Calculated properties

Task: estimate the DFT (r2SCAN) result for rock-salt MnO [Fm-3m] (bands: r2scan).
Answer: bandwidth W of the frontier d states 4.89 eV, largest hopping integral in the frontier d bands 0.292 eV and on-site energy spread within the frontier d manifold 1.97 eV

Task: estimate the DFT (PBEsol) result for BeMnCl4 [I-4].
Answer: bandwidth W of the frontier d states 0.60 eV, largest hopping integral in the frontier d bands 0.037 eV and on-site energy spread within the frontier d manifold 0.40 eV

Q: What does DFT (r2SCAN) give for tolbachite (copper dichloride) (bands: r2scan)?
A: The bandwidth W of the frontier d states is 0.88 eV, the largest hopping integral in the frontier d bands is 0.111 eV and the on-site energy spread within the frontier d manifold is 0.00 eV.

Q: What does DFT (r2SCAN) give for ScCrF5 [C2/c] (bands: r2scan)?
A: The bandwidth W of the frontier d states is 1.72 eV, the largest hopping integral in the frontier d bands is 0.072 eV and the on-site energy spread within the frontier d manifold is 1.27 eV.

Task: estimate the DFT (PBEsol) result for BaTiF5 [Imma].
Answer: bandwidth W of the frontier d states 0.76 eV, largest hopping integral in the frontier d bands 0.184 eV and on-site energy spread within the frontier d manifold 0.16 eV

Task: estimate the DFT (PBEsol) result for Ba2CoWO6 [Fm-3m].
Answer: bandwidth W of the frontier d states 1.81 eV, largest hopping integral in the frontier d bands 0.126 eV and on-site energy spread within the frontier d manifold 0.90 eV

Task: estimate the DFT (PBEsol) result for ZrVF6 [Fm-3m].
Answer: bandwidth W of the frontier d states 0.47 eV, largest hopping integral in the frontier d bands 0.059 eV and on-site energy spread within the frontier d manifold 0.00 eV

Q: What does DFT (r2SCAN) give for CuSe2O5 (copper(II) diselenite) [C2/c] (bands: r2scan)?
A: The bandwidth W of the frontier d states is 0.85 eV, the largest hopping integral in the frontier d bands is 0.162 eV and the on-site energy spread within the frontier d manifold is 0.00 eV.

Q: What does DFT (PBEsol) give for CaVO3 [C2/c]?
A: The bandwidth W of the frontier d states is 2.28 eV, the largest hopping integral in the frontier d bands is 0.283 eV, the dimensionality of the network of ions linked by large transfer integrals is 3 and the on-site energy spread within the frontier d manifold is 0.21 eV.

Task: estimate the DFT (r2SCAN) result for MgTiTeCl3 [P3m1] (bands: r2scan).
Answer: bandwidth W of the frontier d states 1.59 eV, largest hopping integral in the frontier d bands 0.295 eV, dimensionality of the network of ions linked by large transfer integrals 2 and on-site energy spread within the frontier d manifold 0.13 eV

Q: What does DFT (PBEsol) give for MgVO2 [R-3m]?
A: The bandwidth W of the frontier d states is 3.00 eV, the largest hopping integral in the frontier d bands is 0.512 eV and the on-site energy spread within the frontier d manifold is 0.01 eV.

Q: What does DFT (PBEsol) give for NaMn(SO4)F [C2/c]?
A: The bandwidth W of the frontier d states is 1.88 eV, the largest hopping integral in the frontier d bands is 0.247 eV and the on-site energy spread within the frontier d manifold is 1.12 eV.

Task: estimate the DFT (PBEsol) result for Cu2ZnO3 [I-4m2] (bands: pbesol).
Answer: bandwidth W of the frontier d states 1.58 eV, largest hopping integral in the frontier d bands 0.161 eV and on-site energy spread within the frontier d manifold 0.00 eV

Q: What does DFT (r2SCAN) give for Cs2HgPdF6 [Fm-3m] (bands: r2scan)?
A: The bandwidth W of the frontier d states is 1.38 eV, the largest hopping integral in the frontier d bands is 0.134 eV and the on-site energy spread within the frontier d manifold is 0.00 eV.

Q: What does DFT (r2SCAN) give for V4Se4S5I4 [P4/nmm] (bands: r2scan)?
A: The bandwidth W of the frontier d states is 0.56 eV, the largest hopping integral in the frontier d bands is 0.110 eV, the dimensionality of the network of ions linked by large transfer integrals is 2 and the on-site energy spread within the frontier d manifold is 0.00 eV.

Q: What does DFT (r2SCAN) give for Rb2MnF5 [P4/mmm] (bands: r2scan)?
A: The bandwidth W of the frontier d states is 3.15 eV, the largest hopping integral in the frontier d bands is 0.392 eV and the on-site energy spread within the frontier d manifold is 2.64 eV.

Q: What does DFT (r2SCAN) give for SrCrTeO6 [C2] (bands: r2scan)?
A: The bandwidth W of the frontier d states is 0.96 eV, the largest hopping integral in the frontier d bands is 0.101 eV and the on-site energy spread within the frontier d manifold is 0.36 eV.

Q: What does DFT (r2SCAN) give for orthorhombic terbium orthochromite (bands: r2scan)?
A: The bandwidth W of the frontier d states is 1.64 eV, the largest hopping integral in the frontier d bands is 0.191 eV, the dimensionality of the network of ions linked by large transfer integrals is 3 and the on-site energy spread within the frontier d manifold is 0.07 eV.

Task: estimate the DFT (PBEsol) result for Cu2V3Cl8 [R-3m].
Answer: bandwidth W of the frontier d states 1.21 eV, largest hopping integral in the frontier d bands 0.206 eV, dimensionality of the network of ions linked by large transfer integrals 2 and on-site energy spread within the frontier d manifold 0.11 eV

Q: What does DFT (r2SCAN) give for Cs2NaMoCl6 double perovskite [Fm-3m] (bands: r2scan)?
A: The bandwidth W of the frontier d states is 0.36 eV, the largest hopping integral in the frontier d bands is 0.042 eV and the on-site energy spread within the frontier d manifold is 0.00 eV.

Q: What does DFT (r2SCAN) give for TiCl3 [P-1] (bands: r2scan)?
A: The bandwidth W of the frontier d states is 0.78 eV, the largest hopping integral in the frontier d bands is 0.212 eV and the on-site energy spread within the frontier d manifold is 0.11 eV.